{"compound": "orthorhombic Gd3Si3Zn2", "space_group": "Cmcm, No. 63", "method": "PBE+U", "E_form [eV atom⁻¹]": -0.59}
{"compound": "monoclinic Pb2S3SeSn2", "space_group": "Pm, No. 6", "system": "under +1.5% shear between [010] and [100]", "method": "GGA-PBEsol", "average distance from each atom to its closest neighbor [Å]": 2.865, "shortest Sn–X distance (X in the first shell) [Å]": 2.795, "first-shell Sn bond distance (max.) [Å]": 3.016}
{"compound": "hexagonal Ga3In2Sc3", "space_group": "P-6m2, No. 187", "system": "+2% axial strain along [0001] at fixed cross-section", "method": "CHGNet 0.3.0 (machine-learned potential)", "energy relative to the unstrained structure [meV per atom]": 2.657, "σ_uniaxial (tensile > 0) [GPa]": 1.864}
{"compound": "Al2SbBr", "space_group": "P-6m2", "system": "on the lattice of Ga2SbBr", "method": "rev-vdW-DF2", "average distance from each atom to its closest neighbor [Å]": 2.718, "mean first-shell distance ⟨R⟩ for the Al site [Å]": 2.739}
{"compound": "rhombohedral C4NbZr7", "space_group": "R3m, No. 160", "method": "SevenNet-l3i5 (machine-learned potential)", "E_form [eV atom⁻¹]": -0.66}
{"compound": "tetragonal Fe4Mn", "space_group": "I4/mmm, No. 139", "method": "GGA-PBEsol", "E_form [eV atom⁻¹]": 0.03}
{"compound": "IrPt", "space_group": "R-3m", "method": "GGA-PBEsol", "atomic volume [Å³/atom]": 14.5}
{"compound": "monoclinic ordered Si0.125Ge0.875", "space_group": "Cm, No. 8", "system": "under 1 GPa", "method": "GGA-PBEsol", "density of states N(E) averaged over approximately EF ± 0.2 eV [states/eV per atom]": 0.020}
{"compound": "NbSeTe", "system": "freestanding sheet", "method": "DFT-LDA", "remark": "doubtful", "E_vac − EF [eV]": 5.29}
{"compound": "Li2MnCoP2", "space_group": "P-4m2", "method": "WC", "E_form [eV atom⁻¹]": -0.68}
{"compound": "L12 AgPt3", "space_group": "Pm-3m, No. 221", "system": "uniaxial strain ε = -4.5% along [001]", "method": "GGA-PBE", "density of states N(E) averaged over approximately EF ± 0.2 eV [states/eV per atom]": 0.908, "mean Fermi velocity ⟨vF⟩ [10⁵ m/s]": 4.167, "energy relative to the unstrained structure [meV per atom]": 10.13, "σ_uniaxial (tensile > 0) [GPa]": -4.093}
{"compound": "NiCd3", "space_group": "Pm-3m", "method": "r²SCAN", "atomic volume [Å³/atom]": 17.5}
{"compound": "rhombohedral ordered KCl0.5Br0.5", "space_group": "R-3m, No. 166", "method": "PET-OMat-S (machine-learned potential)", "E_form [eV atom⁻¹]": -1.98}
{"compound": "tetragonal Co3Fe5Pd2", "space_group": "P4/mmm, No. 123", "method": "DFT-LDA", "E_form [eV atom⁻¹]": 0.05}
{"compound": "hexagonal Ge6Hf3Mn3Y", "space_group": "P6mm, No. 183", "method": "GGA-PBEsol", "E_form [eV atom⁻¹]": -0.31}
{"compound": "tetragonal F7K2NaNi2", "space_group": "I4/mmm, No. 139", "method": "r²SCAN", "max. atomic spin moment ms [μB]": 1.720}
{"compound": "cubic Fe3Mn", "space_group": "Pm-3m, No. 221", "method": "MACE-MPA-0 (machine-learned potential)", "remark": "without LO-TO splitting", "maximum zone-center phonon frequency (no LO-TO splitting) [cm-1]": 162}
{"compound": "rhombohedral AlBN2", "space_group": "R3m, No. 160", "method": "MACE-MPA-0 (machine-learned potential)", "remark": "without LO-TO splitting", "maximum zone-center phonon frequency (no LO-TO splitting) [cm-1]": 963}
{"compound": "rhombohedral Mn3NPt", "space_group": "R-3m, No. 166", "system": "ε_biax = +3% in the (10-10) plane, all other strains zero", "method": "DFT-LDA", "net magnetic moment μ [μ_B/atom]": 0.00}
{"compound": "WO3", "space_group": "P4/nmm", "expt.": "WO3 (P21/c): bulk modulus = 27 GPa", "method": "MACE-MPA-0 (machine-learned potential)", "bulk modulus B [GPa]": 174}
{"compound": "cubic ordered Mn3Al0.5In0.5", "space_group": "Pm-3, No. 200", "method": "r²SCAN", "calculated bandgap [eV]": 0.00}
{"compound": "rhombohedral InO6TlV2", "space_group": "R-3, No. 148", "system": "R-3-type order, 100% pairs of dissimilar atoms", "method": "PET-OMat-S (machine-learned potential)", "atomic volume [Å³/atom]": 25.4}
{"compound": "MoO8V2", "system": "freestanding sheet", "method": "DFT-LDA", "remark": "doubtful", "electron affinity χ [eV]": 7.48}
{"compound": "hexagonal HfIrSi", "space_group": "P-62m, No. 189", "method": "GGA-PBEsol", "remark": "without LO-TO splitting", "maximum zone-center phonon frequency (no LO-TO splitting) [cm-1]": 403}